Simulation summary

With r2SCAN+rVV10, we obtain for the reaction O-H* + InMe3 → O-InMe2* + CH4 (first ligand exchange) on α-cristobalite SiO₂(101) surface with OSiMe3 and OH densities of 2.4 and 2.4 nm⁻² (1.63 nm² cell) a top of the slab's occupied states referenced to vacuum after the step once any gaseous product has left of -6.21 eV, a slab ε_LUMO referenced to the vacuum level (after the step, any evolved gas removed) of -1.01 eV and an outward dipole moment change Δμ per cell after the reaction step, relative to the surface before it, excluding any gas-phase product of 0.11 e Å.

With r2SCAN+rVV10, we obtain for the reaction Si-N-H* + AlCl3 → Si-N-AlCl2* + HCl (next cycle's ligand exchange; following N-H* + SiCl4 → N-SiCl3* + HCl and then N-SiCl3* + NH3 → N-SiCl2(NH2)* + HCl and then N-SiCl2(NH2)* + NH3 → N-SiCl(NH2)2* + HCl and then N-SiCl(NH2)2* + NH3 → N-Si(NH2)3* + HCl; the grafted Si is bonded to one NH of the surface) on β-Si₃N₄(0001) functionalized with 6.0 NH₂ and 6.0 NH per square nanometer (1.50 nm² cell) a top of the slab's occupied states referenced to vacuum after the step once any gaseous product has left of -5.34 eV, a slab ε_LUMO referenced to the vacuum level (after the step, any evolved gas removed) of -1.23 eV and an outward dipole moment change Δμ per cell after the reaction step, relative to the surface before it, excluding any gas-phase product of -0.84 e Å.